Crystal  Functional  Remark  Reaction energy at infinite separation of the adsorbed species [eV]
the reaction Mo((CH3)3CN)2Cl2* + BH2* → Mo((CH3)3CN)2Cl* + BH2Cl* on Mo(110)  optB88-vdW//rev-vdW-DF2  this method puts whole depositions too far uphill  0.82